When W2AuPd3 (Pmm2) (+2.4% uniaxial strain along [001]) is calculated with EAM (force field) (remark: without LO-TO splitting), the highest phonon wavenumber at q = 0 (without LO–TO splitting) is 176 cm^-1.
When RbLi2F3 (Immm) is calculated with DFT (r2SCAN), the average electron effective mass is 0.57 m0.
When GaAl3P3Sb (Amm2) is calculated with BEEF-vdW, the incompressibility is 70 GPa.
When BiSbTi4O11 (Cm) is calculated with hybrid DFT (HSE06), the Bi–neighbour distance averaged over the 5 closest atoms is 2.342 Å and the Sb–neighbour distance averaged over the 5 closest atoms is 2.282 Å.
When hexagonal ordered Li3Sb0.5As0.5 (P-6m2) (superlattice with 1/1 periodicity) is calculated with hybrid DFT (HSE06), the calculated energy band gap is 0.90 eV.
We ran DFT (r2SCAN) on triclinic In2Ga4N2Sb3As (P1) and found that its D(E) averaged from about 0.4 eV below to about 0.4 eV above EF is 0.054 states/eV per atom, its ω_max(Γ) of the simulation cell is 599.9 cm^-1 and its excess enthalpy over a mechanical mixture of Imm2 Ga2InNSb2 and Imm2 Ga2InNAs2 is 14.15 meV/atom.
We ran DFT (r2SCAN) on rhombohedral AlGa4N2As3 (R3m) (remark: without LO-TO splitting) and found that its highest phonon wavenumber at q = 0 (without LO–TO splitting) is 625 cm^-1.
We ran DFT (r2SCAN) on hexagonal Zn3Ni2Y (P6/mmm) and found that its D(E) averaged from about 0.2 eV below to about 0.2 eV above EF is 0.603 states/eV per atom, its direction-averaged ωp is 5.705 eV, its in-plane Drude plasma frequency is 4.924 eV, its free-carrier plasma energy in the c direction is 7.010 eV, its orientationally averaged ρλ figure of merit is 9.285 10⁻¹⁶ Ω m² and its ab-plane ρ × λ is 11.72 10⁻¹⁶ Ω m².
We ran DFT (LDA) on tetragonal ordered In0.25Ga0.5Al0.25Sb (I-4) (remark: without LO-TO splitting) and found that its highest phonon wavenumber at q = 0 (without LO–TO splitting) is 306 cm^-1.
When tetragonal Ba3STe2 (I4/mmm) is calculated with DFT (r2SCAN), the ρ is 4.777 g/cm^3, the mean nearest-neighbour distance is 3.334 Å, the lattice parameter a is 4.872 Å, the lattice parameter c is 20.48 Å and the mean bond length between the Ba site and its 6 nearest neighbours is 3.437 Å.
We ran HISS+SOC on orthorhombic CuAgCaSi2 (F222) and found that its atomic volume is 17.8 Å^3/atom.
We ran DFT-PBEsol on NiAs-type palladium monotelluride and found that its D(E) averaged from about 0.2 eV below to about 0.2 eV above EF is 0.508 states/eV per atom and its mean carrier speed at the Fermi energy is 5.911 10⁵ m/s.
We ran PET-OMAD-S (machine-learned potential) on tetragonal In3AlBa (I4mm) and found that its atomic volume is 27.4 Å^3/atom.
We ran hybrid DFT (HSE06) on tetragonal ordered CaS0.5Te0.5 (P4/mmm) (remark: without LO-TO splitting) and found that its highest phonon wavenumber at q = 0 (without LO–TO splitting) is 237 cm^-1.
We ran DFT (r2SCAN) on tetragonal Al3CoRe2 (P4/mmm) and found that its E_form is -0.17 eV per atom.
When orthorhombic ordered Mg0.75Hg0.25S0.25Se0.75 (Amm2) is calculated with hybrid DFT (HSE06), the calculated energy band gap is 2.18 eV.